Simulation summary

Formula  Symmetry  Case  Functional  Remark  Result
ordered MoS1.5Te0.5  P3m1  -  HSE06@PBE  -  calculated smallest direct gap 1.497 eV
GeBiSbTe4  -  sheet, ε_biax = +1% in plane  PBE0@PBE  doubtful  electron affinity 3.95 eV
CuCdGaO3  P3m1  -  r2SCAN  doubtful: the average over energy may be far from the value at the Fermi level itself, and can even change the other way  density of states within about 0.2 eV of the Fermi level 0.601 states/eV per atom
Mn2Co4GaPb  R-3m  -  MACE-MPA-0 (machine-learned potential)  -  bulk modulus 157 GPa